First-principles data

When the gas-phase protolysis of cyclopentadienylindium(I) with CH₃OH to In(CH₃O) + CpH is calculated with ωB97X-D3(BJ), the length of the first reactant's indium–carbon bond undergoing reaction is 2.59 Å, the In–C Mayer bond order in the first reactant (reacting bond) is 1.35, the q_Hirshfeld(In) in the first reactant is 0.23 e, the bond distance d(H–O) (reactant 2, reacting bond) is 0.96 Å and the Mayer bond order in reactant 2 of the H–O bond involved in the reaction is 0.98.
When the In(CH₃)₂Cl···Sn(CH₃)Cl₃ product complex formed by gas-phase ligand exchange between In(CH₃)₃ and SnCl₄ (spin singlet) is calculated with ωB97X-D3(BJ), the distance between the In and C atoms whose bond is broken in the reaction is 4.32 Å, the MBO(In–C) for the bond broken during the reaction is 0.00, the distance between the Sn and Cl atoms whose bond is broken in the reaction is 2.80 Å, the MBO(Sn–Cl) for the bond broken during the reaction is 0.38, the In-Cl bond distance (bond that forms during the reaction) is 2.47 Å and the In-Cl MBO (bond formed on reaction) is 0.59.
We ran ωB97X-D3(BJ) on the gas-phase ligand exchange In(CH3)3 + GeH4 → InH(CH3)2 + GeH3CH3 and found that its length of the first reactant's indium–carbon bond undergoing reaction is 2.15 Å, its In–C Mayer bond order in the first reactant (reacting bond) is 1.03, its q_Hirshfeld(In) in the first reactant is 0.60 e, its bond distance d(Ge–H) (reactant 2, reacting bond) is 1.53 Å, its Mayer bond order in reactant 2 of the Ge–H bond involved in the reaction is 0.96 and its Hirshfeld (stockholder) charge of germanium in the second reactant is 0.24 e.